Simulation summary

According to HISS, interstitial F in a-InGaZnO₄ cooled at a rate of 270 K ps⁻¹ (at a site where it rests at charge -1 as a fluoride ion, with F bonded to Zn at 2.21 Å, In at 2.21 Å, In at 2.28 Å, Fermi level at the conduction band minimum, against ½F2) (remark: a learned potential made the glass; not checked against measurements; one site in one model) has a defect formation energy, q = -1 of -3.58 eV.

According to r2SCAN+rVV10//rev-vdW-DF2, Zr(CH3)2Cp adsorbed on Si-terminated ZrSi2(021) (axes c < a < b) (remark: the same calculation in rev-vdW-DF2 missed its lab check) has a formation energy relative to Zr(s), CH₄(g) and H₂(g) of 4.72 eV.